Within RPBE, Ir/Ir(111), single adatom at an A-type step with alternating Ir and In edge atoms (remark: the same calculation in r2SCAN+rVV10 missed its lab check on barriers; the adatom is metastable, as it's lower once it enters or rearranges the surface; the added element's arrangement is assumed) is found to have an E<sub>a</sub> for step descent by exchange (initial state at the upper step edge) of 0.182 eV and a step-edge (Ehrlich–Schwoebel) barrier for interlayer exchange, descent saddle minus terrace saddle of -0.385 eV.

An ordered monolayer of the phosphonic acid C12H24F3O3P (R-PO(OH)2 → RPO3H* + ½ H2, R = 12,12,12-trifluorododecyl) on clean Cu(100) (3.94 molecules per nm², 1 per cell) was studied in rev-vdW-DF2 (remark: this kind of calculation missed its lab check; such tilts were far too large), where its chain tilt θ<sub>t</sub> away from the perpendicular to the surface equals 46 degrees.

A C atom (in C12H33HfN4; bonded to 3 H and C; one of 4 alike) of reacted Hf(NEtMe)4 (turned into C12H33HfN4 (with H from the slab, on O)) on β-Si<sub>3</sub>N<sub>4</sub>(0001) (6.0 OH/nm², 6.0 NH/nm²) (coverage 0.67 per nm²) was studied in r2SCAN+rVV10 (remark: the surface is metastable, as it has a lower form; other products may be lower), where its carbon–hydrogen bond length equals 1.09 Å, its r(C-C) equals 1.53 Å and its z coordinate relative to the highest non-hydrogen atom of the slab without adsorbate equals 5.9 Å.

Sc at the Si position (Sc<sub>Si</sub>) in sinoite (Si<sub>2</sub>N<sub>2</sub>O) (charge +1, spin 1, about C1 symmetry, nucleus: Sc with 1 O at 1.85 Å and 4 N at 1.97 to 2.87 Å, part of the defect, 2.17 Å from the atom with the most spin) was studied in HSE06 (remark: transition-metal guests' couplings missed their lab check), where its ⁴⁵Sc hyperfine tensor eigenvalue closest to zero equals -14.0 MHz, its principal ⁴⁵Sc hyperfine coupling constant (second largest in magnitude) equals -17.1 MHz, its principal ⁴⁵Sc hyperfine coupling constant (largest in magnitude) equals -17.5 MHz and its core-polarization contribution to the ⁴⁵Sc isotropic hyperfine coupling constant equals 1.17 MHz.

A Zn atom (with a share of the trapped electrons; neighbours O at 1.98, 2.07 and 2.09 Å; nearest metal Zn at 2.54 Å; 1.74 Å from the defect) at an O vacancy (charge 0; the missing O was bonded to 4 Zn; nearest metals Zn at 1.3 Å, Zn at 1.7 Å, Zn at 1.8 Å, Zn at 2.9 Å and Zn at 3.5 Å) in amorphous Ga-Zn-O with Ga:Zn = 1:5 was studied in r²SCAN (remark: such values missed their lab check; a learned potential made the glass), where its ⁶⁷Zn NQCC (C_Q) equals 14.8 MHz and its η (EFG) equals 0.67.

Within r2SCAN ΔSCF on r2SCAN+rVV10 geometries, a surface Ru atom (bonded to 3 H and 9 Ru, and to Si of the adsorbate; 0.2 Å above the adsorbate-free surface's top heavy atom) beside intact adsorbed SiF2 on H_fcc/Ru(0001) at θ_H = 1 (coverage 0.99 per nm²) (remark: its lab check passed, but had no case like this; a bond of the surface opens) is found to have an E<sub>B</sub>(Ru 3d5/2) (E<sub>F</sub> = 0, calibrated to one experimental line) of 280.04 eV, a ΔBE(Ru 3d5/2) vs. the substrate peak of 0.04 eV, a Ru 3d5/2 initial-state shift vs. the substrate line of -0.07 eV and a final-state component of the Ru 3d5/2 CLS (referenced to the substrate line) of 0.11 eV.

An O atom (of a hydroxyl; neighbours Ga at 1.89 Å (which has 4 O), Zn at 2.03 Å (4 O), Zn at 2.13 Å (5 O); H at 1.018 Å; 1.02 Å from the defect) at interstitial H (charge +1; as a hydroxyl; nearest metals Ga at 2.2 Å, Zn at 2.4 Å, Zn at 2.4 Å, Zn at 2.5 Å and In at 2.7 Å) in amorphous InGaZnO<sub>4</sub> cooled from the melt at 3 K/ps was studied in r²SCAN (remark: such values missed their lab check; a learned potential made the glass; the sign means little, as η is near 1), where its ¹⁷O NMR quadrupolar coupling parameter C_Q equals 3.80 MHz and its η (EFG) equals 0.92.

Within HSE06, the K-Mg pair (K<sub>i</sub>–Mg<sub>Si</sub>) in quartz (SiO<sub>2</sub>) (space group #154) (charge 0, spin 1/2, about C1 symmetry, nucleus: Mg with 4 O at 1.82 to 2.03 Å, part of the defect, 1.88 Å from the atom with the most spin) (remark: HSE06, which gave the structure, may spread the hole too far) is found to have a ²⁵Mg NQCC of 21.3 MHz, a quadrupole asymmetry parameter of 0.45, a spin density integrated over the atom's Voronoi cell of -0.007 electrons, an integrated s spin density inside the atomic PAW sphere of -0.002 electrons, a spin-up minus spin-down p occupation in the atom's PAW sphere of -0.002 electrons and a d-orbital spin population in the atom's PAW sphere of -0.001 electrons.

Within r2SCAN with HSE06 band edges + a polaron self-interaction correction, K at the Hf position (K<sub>Hf</sub>) in HfZrO<sub>4</sub> (space group #65) is found to have a no-phonon line energy for electron trapping by the defect in charge state -2 of 4.22 eV, a Franck-Condon shift d<sub>FC</sub> for capture of an electron by a center of charge -2 of 1.49 eV, a mean energy of the phonons coupled to electron capture by a center of charge -2 of 52 meV, a HR factor S, lower limit (e⁻ capture, charge state -2) of 28.4, a classical NMP barrier (e⁻ capture, initial charge state -2) of 1.25 eV and a PL FWHM (300 K, electron capture, initial charge -2) of 0.75 eV.

An O atom (of a hydroxyl; neighbours Ga at 1.93 Å (which has 4 O), Ga at 1.98 Å (5 O); H at 1.003 Å; 1.0 Å from the defect) at interstitial H (charge +1; as a hydroxyl; nearest metals Ga at 2.3 Å, Ga at 2.4 Å, Ga at 2.7 Å, Ga at 3.0 Å and Ga at 3.0 Å) in amorphous indium gallium zinc oxide with an atomic ratio of In:Ga:Zn = 1:4:1 (1 eV broadening, energy scale calibrated to ZnO's measured peak) was studied in r2SCAN with half a core hole (remark: such values missed their lab check; a learned potential made the glass), where its rising-edge energy at 0.25 Mb in the O K-edge absorption spectrum equals 534.14 eV, its E<sub>centroid</sub> (O K-edge XAS, 528–548 eV) equals 540.29 eV, its oxygen K-edge absorption peak energy (1st of 2 peaks) equals 535.7 eV and its absorption peak position E<sub>peak</sub> at the O K edge (peak 2 of 2) equals 541.3 eV.

Within ωB97X-D3(BJ), the gas-phase silylation Mo(CH2CHCH2)4 + SiH4 → Mo(CH2CHCH2)3(SiH3) + CH3CHCH2 is found to have an entropy of the singlet transition state relative to the separated reactants at 298 K and 1 bar of -127.2 J/(mol K) and a ΔZPVE from the separated reactants to the singlet TS of 4.1 kJ/mol.

The reaction Ge-Se + HF → Ge-F + H-Se of one molecule with one Ge-Se bond in amorphous GeSe2 (lowest found in a search over such bonds) was studied in r2SCAN on r2SCAN+rVV10 geometries (remark: the same calculation in r2SCAN+rVV10 missed its lab check on reaction energies; a learned potential made the glass), where its reaction energy relative to the gas-phase molecule and the pristine glass (negative = exothermic) equals -0.19 eV.

An O atom (of a hydroxyl; neighbours Zn at 2.04 Å (which has 5 O), Ga at 2.10 Å (5 O), Zn at 2.15 Å (5 O); H at 0.973 Å; 0.97 Å from the defect) at interstitial H (charge -1; as a hydroxyl; nearest metals Zn at 2.5 Å, Ga at 2.5 Å, Zn at 2.6 Å, Ga at 2.7 Å and Zn at 2.8 Å) in amorphous In-Ga-Zn oxide (In:Ga:Zn = 1:1:2) was studied in LAK ΔSCF on r2SCAN geometries (remark: a learned potential made the glass; metals trap two of the electrons, and in HSE06 such forms are almost never as stable as charge +1; includes a lasting rearrangement of the glass; without the cell's charged background, about 0.2 eV higher per unit of positive charge), where its O 1s core-level binding energy shift relative to the O average in the defect-free film equals 0.74 eV.

An O atom (neighbours Ga at 1.82 Å (which has 4 O), Ga at 1.88 Å (4 O), In at 2.12 Å (5 O)) in amorphous In-Ga-O with In:Ga = 1:2 (defect-free, quenched sample 1, 1 eV broadening, energy scale calibrated to ZnO's measured peak) was studied in r2SCAN with half a core hole (remark: such values missed their lab check; a learned potential made the glass), where its rising-edge energy at 0.25 Mb in the O K-edge absorption spectrum equals 532.71 eV, its E<sub>centroid</sub> (O K-edge XAS, 528–548 eV) equals 539.23 eV, its oxygen K-edge absorption peak energy (1st of 3 peaks) equals 534.4 eV, its absorption peak position E<sub>peak</sub> at the O K edge (peak 2 of 3) equals 537.5 eV and its position of the 3rd of 3 oxygen K-edge X-ray absorption peaks equals 539.1 eV.

Within CCSD(T)//ωB97X-D3(BJ), the gas-phase dissociative electron attachment e⁻ + SiMe3(CF3) → SiMe3⁻ + CF3 (remark: not checked against measurements) is found to have a thermochemical onset at 0 K of 3.14 eV.

a (101) superlattice of rutile TiO2 and HfO2 (1 and 3 cation planes in turn, stress-free, space group Pc, the ideal rutile cell's axes, single domain at 0 K and fixed strain) was studied in LDA (remark: the same calculation in r2SCAN+rVV10 missed its lab check; the cell is polar, so this may be a frozen ferroelectric's response; undoped rutile TiO2 comes out much too soft), where its ⟨ε<sub>s</sub>⟩ equals 35.4, its static dielectric constant perpendicular to the layers equals 34.4, its static dielectric constant ε<sub>0</sub> in the a direction equals 31.4, its total (electronic + ionic) dielectric constant along b equals 39.1 and its c-axis static κ equals 35.5.